Calculated properties

When GaPt₂SiY (space group P4/nmm) is calculated with DFT (PBEsol), the volume is 17 Å³ per atom.

We ran PET-OMat-S (machine-learned potential) on CsVS2 (space group C2/c) and found that its volume is 32 Å³ per atom.

We ran PET-OMat-S (machine-learned potential) on AsMg₂Ni₁₀P₃ (space group C2) and found that its volume is 13 Å³ per atom.

When Au₂BiIn₂ (space group Cmc2₁) is calculated with DFT (PBEsol), the volume is 23 Å³ per atom.